DFT results

PBE0-D3(BJ)/SMD//B3LYP-D4 with 12 explicit outer waters gives the complex formation step NH2OH + [In(NH2OH)2(H2O)4]³⁺ ⇌ [In(NH2OH)3(H2O)3]³⁺ + H2O in aqueous medium (ligand, in any protonation state: hydroxylamine) (remark: the same calculation in ωB97M-V/SMD missed its lab check; the method's mean absolute error on like measurements is 2.2 log units) a decadic logarithm of the complexation constant at 25 °C of 1.6.

r2SCAN-D4/SMD//B3LYP-D4 with no outer waters predicts that ligand exchange in water ([Cu(H2O)4]⁺ + NO2⁻ ⇄ [Cu(NO2)(H2O)3] + H2O) (ligand, in any protonation state: nitrite) (remark: the same calculation in ωB97M-V/SMD missed its lab check; the method's mean absolute error on like measurements is 8.8 log units) has a decadic logarithm of the complexation constant at 25 °C of 10.1.

r2SCAN-D4/SMD//B3LYP-D4 with 12 explicit outer waters predicts that [Al(H2O)6]³⁺(aq) + CHO2⁻(aq) ⇌ [Al(CHO2)(H2O)5]²⁺(aq) + H2O (ligand, in any protonation state: formate) (remark: the same calculation in ωB97M-V/SMD missed its lab check; the method's mean absolute error on like measurements is 1.9 log units) has a decadic logarithm of the complexation constant at 25 °C of 1.5.

PBE0-D3(BJ)/SMD//B3LYP-D4 with 12 explicit outer waters predicts that [Ga(H2O)6]³⁺(aq) + C6H4N3⁻(aq) ⇌ [Ga(C6H5N3)(OH)(H2O)4]²⁺(aq) + H2O (ligand, in any protonation state: benzotriazole) (remark: the same calculation in ωB97M-V/SMD missed its lab check; the method's mean absolute error on like measurements is 2.2 log units) has a decadic logarithm of the complexation constant at 25 °C of 5.3.

ωB97M-V/SMD//B3LYP-D4 with 12 explicit outer waters predicts that the aqueous equilibrium [Mn(H2O)6]²⁺ + C2O4²⁻ ⇌ [Mn(C2O4)(H2O)4] + 2 H2O (ligand, in any protonation state: oxalate) (remark: this method missed its lab check; the method's mean absolute error on like measurements is 1.8 log units) has a decadic logarithm of the complexation constant at 25 °C of 6.6 and a ΔrG° at 25 °C of -37.6 kJ/mol.

ωB97M-V/SMD//B3LYP-D4 with no outer waters predicts that the complexation equilibrium [Sr(H2O)9]²⁺ + C2H3O2⁻ ⇌ [Sr(C2H3O2)(H2O)8]⁺ + H2O in water (ligand, in any protonation state: acetate) (remark: this method missed its lab check; the method's mean absolute error on like measurements is 8.1 log units) has a decadic logarithm of the complexation constant at 25 °C of 2.5 and a ΔrG° at 25 °C of -14.5 kJ/mol.

ωB97M-V/C-PCM//B3LYP-D4 with no outer waters gives the complex formation step C7H6N2 + [In(H2O)6]³⁺ ⇌ [In(C7H6N2)(H2O)5]³⁺ + H2O in aqueous medium (ligand, in any protonation state: benzimidazole) (remark: the same calculation in ωB97M-V/SMD missed its lab check) a decadic logarithm of the complexation constant at 25 °C of 6.9.

PBE0-D3(BJ)/SMD//B3LYP-D4 with no outer waters predicts that the aqueous equilibrium [Ga(H2O)6]³⁺ + C2H3O2⁻ ⇌ [Ga(C2H3O2)(H2O)5]²⁺ + H2O (ligand, in any protonation state: acetate) (remark: the same calculation in ωB97M-V/SMD missed its lab check; the method's mean absolute error on like measurements is 8.8 log units) has a decadic logarithm of the complexation constant at 25 °C of 14.9.

PBE0-D3(BJ)/SMD//B3LYP-D4 with 12 explicit outer waters gives the complexation equilibrium [In(CH3N5)(OH)(H2O)4]²⁺ + CH2N5⁻ ⇌ [In(CH2N5)(CH3N5)(OH)(H2O)3]⁺ + H2O in water (ligand, in any protonation state: 5-aminotetrazolate) (remark: the same calculation in ωB97M-V/SMD missed its lab check; the method's mean absolute error on like measurements is 2.2 log units) a decadic logarithm of the complexation constant at 25 °C of 2.9.

PBE0-D3(BJ)/SMD//B3LYP-D4 with no outer waters gives [Ag(H2O)5]⁺(aq) + NH2OH(aq) ⇌ [Ag(NH2OH)(H2O)3]⁺(aq) + 2 H2O (ligand, in any protonation state: hydroxylamine) (remark: the same calculation in ωB97M-V/SMD missed its lab check; the method's mean absolute error on like measurements is 8.8 log units; a structure keeps a stray imaginary mode) a decadic logarithm of the complexation constant at 25 °C of 6.2.

DLPNO-CCSD(T)/CBS//B3LYP-D4 plus ωB97M-V/SMD solvation with no outer waters predicts that the formation of [CoF5(H2O)]²⁻ from [CoF4(H2O)2]⁻ and F⁻ with loss of H2O in aqueous solution (remark: the same calculation in ωB97M-V/SMD missed its lab check; the method's mean absolute error on like measurements is 9.5 log units; a species may have a lower form) has a decadic logarithm of the complexation constant at 25 °C of 8.7.

r2SCAN-D4/SMD//B3LYP-D4 with 12 explicit outer waters gives the solution-phase equilibrium C6H4NO2⁻ + [Co(H2O)6]²⁺ ⇌ [Co(C6H4NO2)(H2O)4]⁺ + 2 H2O (solvent: water) (ligand, in any protonation state: picolinate) (remark: the same calculation in ωB97M-V/SMD missed its lab check; the method's mean absolute error on like measurements is 1.9 log units) a decadic logarithm of the complexation constant at 25 °C of 11.3.

ωB97M-V/C-PCM//B3LYP-D4 with no outer waters gives [Al(H2O)6]³⁺(aq) + C6H5O⁻(aq) ⇌ [Al(C6H5O)(H2O)5]²⁺(aq) + H2O (ligand, in any protonation state: phenolate) (remark: the same calculation in ωB97M-V/SMD missed its lab check) a decadic logarithm of the complexation constant at 25 °C of 23.9.

ωB97M-V/SMD//B3LYP-D4 with 12 explicit outer waters gives the aqueous-phase complex formation step [TiF2(H2O)4]⁺ + F⁻ ⇄ [TiF3(H2O)3] + H2O (remark: this method missed its lab check; the method's mean absolute error on like measurements is 1.8 log units) a decadic logarithm of the complexation constant at 25 °C of 1.2 and a ΔrG° at 25 °C of -6.6 kJ/mol.

ωB97M-V/SMD//B3LYP-D4 with 12 explicit outer waters predicts that the reaction [Cu(C2H8N2)(H2O)]⁺ + C2H8N2 ⇌ [Cu(C2H8N2)2]⁺ + H2O in aqueous solution (ligand, in any protonation state: ethylenediamine) (remark: this method missed its lab check; the method's mean absolute error on like measurements is 1.8 log units; a structure keeps a stray imaginary mode) has a decadic logarithm of the complexation constant at 25 °C of 7.1 and a ΔrG° at 25 °C of -40.6 kJ/mol.

ωB97M-V/C-PCM//B3LYP-D4 with no outer waters gives the reaction [Zn(H2O)6]²⁺ + C3H10N2 ⇌ [Zn(C3H10N2)(H2O)4]²⁺ + 2 H2O in aqueous solution (ligand, in any protonation state: 1,3-diaminopropane) (remark: the same calculation in ωB97M-V/SMD missed its lab check) a decadic logarithm of the complexation constant at 25 °C of 12.8.

r2SCAN-D4/SMD//B3LYP-D4 with no outer waters predicts that [Fe(H2O)6]³⁺(aq) + H2NSO3⁻(aq) ⇌ [Fe(H2NSO3)(H2O)5]²⁺(aq) + H2O (ligand, in any protonation state: sulfamate) (remark: the same calculation in ωB97M-V/SMD missed its lab check; the method's mean absolute error on like measurements is 8.8 log units) has a decadic logarithm of the complexation constant at 25 °C of 7.1.

ωB97M-V/SMD//B3LYP-D4 with no outer waters predicts that the complexation equilibrium [Ni(H2O)6]²⁺ + H2PO4⁻ ⇌ [Ni(H2PO4)(H2O)5]⁺ + H2O in water (ligand, in any protonation state: phosphate) (remark: this method missed its lab check; the method's mean absolute error on like measurements is 8.1 log units) has a decadic logarithm of the complexation constant at 25 °C of 6.1 and a ΔrG° at 25 °C of -35.0 kJ/mol.

r2SCAN-D4/SMD//B3LYP-D4 with no outer waters gives the aqueous equilibrium [Au(H2O)2]⁺ + NH3 ⇌ [Au(NH3)(H2O)]⁺ + H2O (remark: the same calculation in ωB97M-V/SMD missed its lab check; the method's mean absolute error on like measurements is 8.8 log units) a decadic logarithm of the complexation constant at 25 °C of 16.5.

ωB97M-V/SMD//B3LYP-D4 with no outer waters gives the aqueous equilibrium [Ru(H2O)6]³⁺ + C3H4N2 ⇌ [Ru(C3H4N2)(H2O)5]³⁺ + H2O (ligand, in any protonation state: pyrazole) (remark: this method missed its lab check; the method's mean absolute error on like measurements is 8.1 log units) a decadic logarithm of the complexation constant at 25 °C of 9.7 and a ΔrG° at 25 °C of -55.5 kJ/mol.

LC-ωPBE-D3(BJ)/SMD//B3LYP-D4 with no outer waters predicts that the aqueous equilibrium [Ni(H2O)6]²⁺ + CO3²⁻ ⇌ [Ni(CO3)(H2O)4] + 2 H2O (ligand, in any protonation state: carbonate) (remark: the same calculation in ωB97M-V/SMD missed its lab check; the method's mean absolute error on like measurements is 8.8 log units) has a decadic logarithm of the complexation constant at 25 °C of 17.8.

LC-ωPBE-D3(BJ)/SMD//B3LYP-D4 with no outer waters predicts that the displacement of 4 H2O from aqueous [Ca(H2O)9]²⁺ by C6H5O7³⁻ to form [Ca(C6H5O7)(H2O)5]⁻ (ligand, in any protonation state: citrate) (remark: the same calculation in ωB97M-V/SMD missed its lab check; the method's mean absolute error on like measurements is 8.8 log units) has a decadic logarithm of the complexation constant at 25 °C of 18.4.

r2SCAN-D4/SMD//B3LYP-D4 with no outer waters predicts that the aqueous equilibrium [Co(H2O)6]²⁺ + C2H3N4⁻ ⇌ [Co(C2H3N4)(H2O)5]⁺ + H2O (ligand, in any protonation state: 3-amino-1,2,4-triazole) (remark: the same calculation in ωB97M-V/SMD missed its lab check; the method's mean absolute error on like measurements is 8.8 log units) has a decadic logarithm of the complexation constant at 25 °C of 10.9.

ωB97M-V/SMD//B3LYP-D4 with 12 explicit outer waters gives the aqueous equilibrium [In(H3SiO4)(H2O)5]²⁺ + H3SiO4⁻ ⇌ [In(H3SiO4)2(H2O)4]⁺ + H2O (ligand, in any protonation state: silicate) (remark: this method missed its lab check; the method's mean absolute error on like measurements is 1.8 log units) a decadic logarithm of the complexation constant at 25 °C of 3.9 and a ΔrG° at 25 °C of -22.5 kJ/mol.